Within DD-r²SCANH with spin-orbit coupling, Fr2HfCl6 [Fm-3m] is found to have a calculated energy gap of 7.54 eV.
Within HSE06, TiHfZn2N4 [I-4] is found to have a calculated energy gap of 3.02 eV.